{"compound": "bare (100)-oriented germanium surface with asymmetric dimers in a primitive (2×2) pattern", "system": "surface Ge atom (bonded to 3 Ge, and to Cl of the adsorbate; 0.5 Å below the adsorbate-free surface's top heavy atom) beside reacted ClF3 (split into Cl (on Ge) and 3 × F (on Ge)), areal coverage of 0.78 per square nanometer", "method": "HSE06 ΔSCF on r2SCAN+rVV10 geometries", "remark": "a 3p hole stands in for the 3d one; other products may be lower", "E_B(Ge 3d5/2) (adsorbate-free surface E_vac = 0, calibrated to one experimental line) [eV]": 34.34, "ΔBE(Ge 3d5/2) vs. the substrate peak [eV]": 0.52}
{"compound": "Cl/Si0.5Ge0.5(100)-(2×1) with two Cl per dimer, one on each atom", "system": "surface Ge atom (bonded to Cl and 3 Si; 2.1 Å below the surface's top heavy atom)", "method": "r2SCAN ΔSCF on r2SCAN+rVV10 geometries", "remark": "one random arrangement of the alloy; a 3p hole stands in for the 3d one", "Ge 3d5/2 binding energy (referenced to the vacuum level, calibrated to one measured line) [eV]": 35.52, "ΔBE(Ge 3d5/2) vs. the substrate peak [eV]": 0.54, "Ge 3d5/2 initial-state shift vs. the substrate line [eV]": 0.32, "relaxation contribution to the Ge 3d5/2 chemical shift with respect to the substrate peak [eV]": 0.22}